First-principles data

Calculations on ordered Al₀.₅Ga₀.₅P in P4/mmm, No. 123 with SCAN yield a density of states N(E) averaged over approximately EF ± 0.4 eV of 0.378 states/eV per atom.

Calculations on an atomically thin sheet of ordered Sb₂Se₁.₅Te₁.₅ with DFT (PBEsol) (remark: doubtful) yield an ionisation energy of 5.13 eV.

With r2SCAN meta-GGA, we obtain for La₃Pt₃In₂Ga in Amm2, No. 38 a volume of 23.3 Å³ per atom.

With PBE+D3, we obtain for boron replacing carbon (site 4 of 6) in SnSi₅C₆ in Cm, No. 8 (1 in 12) a substitution energy E_sub of 1.57 eV.

Calculations on PtNi₂ in Immm, No. 71 with r2SCAN meta-GGA (remark: doubtful: it includes the strain energy of another functional's geometry) yield an E_f of -0.08 eV/atom.

With DFT (PBEsol), we obtain for neutral interstitial oxygen in CsO₂ (cesium superoxide) in I4/mmm, No. 139 (under -2% of biaxial strain in the (001) plane, 24-atom cell) a max. displacement of host atoms of 0.537 angstrom.

Calculations on the (110) surface of Ni2ZnCu in Fm-3m (6.0 Å film) with DFT (PBEsol) yield a nearest-neighbor distance averaged over all atoms of 2.404 angstrom, a slab thickness d between the centres of the outermost atoms of 4.113 angstrom and a minimum distance between any two atoms of 2.370 angstrom.

With DFT (PBE), we obtain for the (101) facet of Ni₂B (dinickel boride) in I4/mcm, No. 140 (6.5 Å film) a nearest-neighbor distance averaged over all atoms of 2.023 angstrom, a slab thickness d between the centres of the outermost atoms of 5.248 angstrom and a minimum distance between any two atoms of 1.954 angstrom.

Calculations on nitrogen replacing oxygen (site 2 of 4) in Mg₆ZnO₇ in R-3m, No. 166 (4.76% N) with optB88-vdW yield a net spin magnetisation per cell of 1 Bohr magnetons and a largest on-site spin moment of 0.691 Bohr magnetons.

Calculations on a (110)-cut slab of TiNbRu₂ (about 9 Å thick, with Pt for the outermost Ru) with r2SCAN meta-GGA (remark: doubtful) yield a density of states N(E) averaged over approximately EF ± 0.2 eV of 0.810 states/eV per atom.

Calculations on an atomically thin sheet of ordered W₀.₅Mo₀.₅O₃ in Pmc2₁, No. 26 (3 layers) with DFT (PBE) (remark: doubtful) yield an ionisation energy of 8.62 eV.

Calculations on a neutral vacancy on the niobium sublattice in MAX-phase niobium gallium carbide (32-atom cell, from the pure elements) with MACE-MPA-0 (machine-learned potential) yield a defect formation enthalpy ΔHf of 3.67 eV.